r²SCAN+rVV10//rev-vdW-DF2 gives the reaction 3 Al(CH3CH(CH2)CH3)3(g) + Cu(P(CH3)3)(acac)(g) → CuAl2(s) + Al(CH3CH(CH2)CH3)2(acac)(g) + 7 CH3C(CH2)CH3(g) + P(CH3)3(g) + 7/2 H2(g) (acac: acetylacetonate) (remark: this method missed its lab check, putting depositions too far uphill) a ΔE_rxn (electronic) of 2.50 eV, a ΔG_rxn (200 °C, each gas at 1 bar) of -4.29 eV, a ΔG_rxn (300 °C, each gas at 1 bar) of -5.50 eV and a ΔG_rxn (400 °C, each gas at 1 bar) of -6.70 eV.
r²SCAN+rVV10//rev-vdW-DF2 predicts that the reaction Ir(MeCp)(chd)(g) + 12 HCOOH(g) → Ir(s) + 24 CO(g) + 39/2 H2(g) (chd: 1,3-cyclohexadiene) (remark: this method missed its lab check, putting depositions too far uphill) has a ΔE_rxn (electronic) of 31.45 eV, a ΔG_rxn (200 °C, each gas at 1 bar) of 6.06 eV, a ΔG_rxn (300 °C, each gas at 1 bar) of 1.83 eV and a ΔG_rxn (400 °C, each gas at 1 bar) of -2.43 eV.
optB88-vdW//rev-vdW-DF2 predicts that the reaction Ru(s) + RuO4(g) → 2 RuO2(s) (remark: this method missed its lab check, putting depositions too far uphill) has a ΔE_rxn (electronic) of -4.13 eV, a ΔG_rxn (200 °C, each gas at 1 bar) of -3.00 eV, a ΔG_rxn (300 °C, each gas at 1 bar) of -2.77 eV and a ΔG_rxn (400 °C, each gas at 1 bar) of -2.55 eV.
RPBE//rev-vdW-DF2 predicts that the reaction Ni(Me-amd)2(g) + 2/3 Si3H8(g) → NiSi2(s) + 2 CH3NC(CH3)NCH2(g) + 11/3 H2(g) (Me-amd: N,N'-dimethylacetamidinate) (remark: this method missed its lab check, putting depositions too far uphill) has a ΔE_rxn (electronic) of 0.38 eV, a ΔG_rxn (200 °C, each gas at 1 bar) of -2.30 eV, a ΔG_rxn (300 °C, each gas at 1 bar) of -2.77 eV and a ΔG_rxn (400 °C, each gas at 1 bar) of -3.25 eV.
rev-vdW-DF2 predicts that the reaction Mo(C6H6)(CO)3(g) + 3/4 CH3CH2OH(g) → Mo(s) + 5/4 C6H6(g) + 3/4 CH3CHO(g) + 3/2 CO2(g) (remark: this method missed its lab check, putting depositions too far uphill) has a ΔE_rxn (electronic) of -0.70 eV, a ΔG_rxn (200 °C, each gas at 1 bar) of -1.77 eV, a ΔG_rxn (300 °C, each gas at 1 bar) of -1.98 eV and a ΔG_rxn (400 °C, each gas at 1 bar) of -2.18 eV.
rev-vdW-DF2 predicts that the reaction Ta((CH3)3CN)(N(CH3)2)3(g) + 2 SiH4(g) → TaSi2(s) + CH3C(CH2)CH3(g) + 2 CH3NCH2(g) + 2 HCN(g) + 15/2 H2(g) (remark: this method missed its lab check, putting depositions too far uphill) has a ΔE_rxn (electronic) of 6.38 eV, a ΔG_rxn (200 °C, each gas at 1 bar) of -0.92 eV, a ΔG_rxn (300 °C, each gas at 1 bar) of -2.19 eV and a ΔG_rxn (400 °C, each gas at 1 bar) of -3.48 eV.
RPBE//rev-vdW-DF2 predicts that the reaction 11/2 AlH3(N(CH3)3)(g) + TaCl5(g) → Al3Ta(s) + 5/2 AlHCl2(g) + 11/2 N(CH3)3(g) + 7 H2(g) (remark: this method missed its lab check, putting depositions too far uphill) has a ΔE_rxn (electronic) of -2.69 eV, a ΔG_rxn (200 °C, each gas at 1 bar) of -8.15 eV, a ΔG_rxn (300 °C, each gas at 1 bar) of -9.19 eV and a ΔG_rxn (400 °C, each gas at 1 bar) of -10.25 eV.
rev-vdW-DF2 predicts that the reaction of Ru(PF3)5 gas with 15 HCOOH gas to form solid ruthenium, 15 CO2(g), 5 PH3(g) and 15 HF(g) (remark: this method missed its lab check, putting depositions too far uphill) has a ΔE_rxn (electronic) of 9.54 eV, a ΔG_rxn (200 °C, each gas at 1 bar) of -4.61 eV, a ΔG_rxn (300 °C, each gas at 1 bar) of -7.16 eV and a ΔG_rxn (400 °C, each gas at 1 bar) of -9.72 eV.